DFT results

Ba2PtAuAl4, (010) slab, about 8 Å thick, orientation given in the ordered crystal's axes, with tin in place of the outermost aluminum | DFT (PBEsol) | average nearest-neighbor distance 2.754 Å | thickness d from the bottommost to the topmost atom 6.911 Å | nearest-neighbour distance from a substitution site to the rest of the slab 2.706 Å
MnIrCoGe (F-43m) | DFT (r2SCAN) (remark: doubtful: it includes the strain energy of another functional's geometry) | ΔHf -0.38 eV/atom
monoclinic ordered Hf0.25Zr0.75O2 (Pm) | rMS-RPBEl (remark: doubtful: it includes the strain energy of another functional's geometry) | mixing energy relative to HfO2 and ZrO2 in the Pnma structure 0.734 meV atom⁻¹
cubic ZrCu2Zn(110) surface (Fm-3m), thickness t = 8.7 Å | hybrid DFT (HSE06) | work function φ 3.89 eV
monoclinic BaPbHgO2Br2(010) surface (Cm), thickness t = 8.2 Å | hybrid DFT (HSE06) | theoretical Eg 3.92 eV
tetragonal Fe2Al(110) surface (I4/mmm), thickness t = 10.1 Å | DFT (r2SCAN) | work function φ 4.67 eV
La2Sc (R32) | DFT (r2SCAN) | lattice parameter a 6.343 Å | unit cell dimension c 16.97 Å | density ρ 5.439 g cm⁻³ | average nearest-neighbor distance 3.416 Å | closest atom–atom distance 3.299 Å
rhombohedral Fe2PtNi(11-20) surface (R-3m), thickness t = 3.9 Å | hybrid DFT (HSE06) | magnetic moment per atom 1.92 μ_B/atom
trigonal IrAl6Si2 (P31m), neutral V_{Al} (4-fold site), supercell of 27 atoms | HISS+SOC | DOS near EF (about ±0.4 eV) 0.231 states/eV per atom
orthorhombic GaAl3As3Sb (Pmm2), neutral As_{Ga}, vs. pure elements, 32 atoms/cell | DFT-LDA (remark: doubtful: it includes the strain energy of another functional's geometry) | defect formation energy 1.81 eV
orthorhombic Sc2Pt4SiGe (Amm2) | PET-OMAD-S (machine-learned potential) | ΔHf -1.10 eV/atom
monoclinic Al2S2Se (C2/m), isolated sheet, 4-layer slab | HSE06+D3 | IP 6.45 eV
orthorhombic InGeI3(110) surface (Cmcm), thickness t = 12.4 Å | hybrid DFT (HSE06) | average nearest-neighbor distance 2.956 Å | film thickness measured between the outermost atomic centers 11.31 Å | closest atom–atom distance 2.707 Å
monoclinic As2Te2S (C2/m) | r²SCAN+D3(BJ) | average volume per atom 26.1 Å³/atom
TiNi4 (I4/m) | hybrid DFT (HSE06) | theoretical Eg 0.00 eV
rhombohedral TiW3 (R-3m) | DFT (r2SCAN) | lattice parameter a 8.907 Å | unit cell dimension c 2.766 Å
Cs2TiClBr5 (I4mm), (100) surface, 7.5 Å film | HISS+SOC | theoretical Eg 3.45 eV
tetragonal Zr4CoPd(110) surface (P4/mcc), thickness t = 9.1 Å | hybrid DFT (HSE06) | DOS near EF (about ±0.2 eV) 0.729 states/eV per atom
orthorhombic Zr2ZnN(001) surface (Cmcm), thickness t = 4.4 Å | HISS | theoretical Eg 0.00 eV
tetragonal ordered Sr2.5Ca0.5Zn2(101) surface (P4/mmm), thickness t = 11.3 Å | DFT (PBEsol) | work function φ 3.02 eV
Sr2PbSnO6 (P21/c), (010) surface, 11.8 Å film | r²SCAN+rVV10 | electron affinity (EA) 5.14 eV
rhombohedral Ta2NbIn2Se6(10-11) surface (R32), thickness t = 15.2 Å | hybrid DFT (HSE06) | work function φ 4.21 eV
hexagonal Zr4ZnGaC2 (P-6m2), Ta_{Zr} (site 1 of 2), sublattice concentration 1/16 | hybrid DFT (HSE06) | DOS near EF (about ±0.4 eV) 0.398 states/eV per atom
tetragonal Y2NiZn(110) surface (P4/mmm), thickness t = 12.1 Å | DFT (r2SCAN) | surface energy 1.17 J/m^2